Calculations on ClFO3Si2 (space group P3, no. 143) with r²SCAN+rVV10 yield a heat of formation of -2.81 eV atom⁻¹. With r²SCAN+rVV10, we obtain for BiBrH2Na6 (space group P6_3/mmc, no. 194) a net magnetic moment μ of 0.00 μB/atom. Calculations on ClH3KO4P (space group P3, no. 143) with r2SCAN meta-GGA yield a theoretical density of 2.19 g cm⁻³, an energy relative to competing phases of 31 meV/atom and a cohesion energy of 4.10 eV atom⁻¹. Calculations on K2NaInBi2 (space group Ibam) (start: r²SCAN) with GW (G₀W₀@r²SCAN) yield a calculated E_gap of 0.84 eV. With an optimally tuned hybrid (PBE-based, with a spin-orbit correction), we obtain for HfLuO6Sb (space group P2/c, no. 13) a calculated energy difference ΔE_g between the smallest direct and fundamental band gaps using the optimally tuned (OT) hybrid of 0.00 eV. With DFT (PBE), we obtain for F6NiZr (space group Fm-3m, no. 225) a bulk modulus K of 82 GPa. With HSEsol, we obtain for Cl3GeNa (space group P6_3, no. 173) a heat of formation of -1.26 eV atom⁻¹. With r2SCAN meta-GGA, we obtain for As2CoV (space group P-3m1, no. 164) a largest local moment of 1.68 μ_B, a μ_0M_s of 0.00 T, a spin polarization ratio at the Fermi energy (absolute value) of 0.0 % and a ferromagnetic stabilization energy relative to the lowest competing magnetic order of -32 meV per magnetic atom. Calculations on brownmillerite GaO5ScSr2 with r2SCAN meta-GGA yield a calculated E_gap of 3.44 eV. Calculations on AlCNSi (space group P3m1, no. 156) with HSE06 hybrid DFT yield a calculated E_gap of 1.93 eV. With r2SCAN meta-GGA, we obtain for CuGeLi (space group P-4m2, no. 115) a V/N of 14.0 Å3/atom. Calculations on TeVZr (space group P4/nmm, no. 129) with r²SCAN+rVV10 yield a largest local moment of 2.13 μ_B, a μ_0M_s of 0.00 T, a spin polarization ratio at the Fermi energy (absolute value) of 0.0 % and a ferromagnetic stabilization energy relative to the lowest competing magnetic order of -234 meV per magnetic atom. With DFT (PBE), we obtain for Al3CoLi6 (space group Pmm2, no. 25) a heat of formation of -0.18 eV atom⁻¹. With r2SCAN meta-GGA, we obtain for B3CSc (space group Cmmm, no. 65) a heat of formation of -0.15 eV atom⁻¹. With PBEsol+U+V, we obtain for F6HgNiRb2 (space group Fm-3m, no. 225) (element: Ni) an average linear-response Hubbard U of 8.72 eV, an average metal–ligand intersite Hubbard V from linear response of 1.59 eV and a fraction of d character at the top of the valence band in PBEsol+U+V of 10 %. With r2SCAN meta-GGA, we obtain for Au4In3Sn5 (space group P-4m2, no. 115) a theoretical density of 9.68 g cm⁻³, an energy relative to competing phases of 27 meV/atom, a cohesion energy of 3.25 eV atom⁻¹ and a D(E_F) of 0.32 per eV per atom.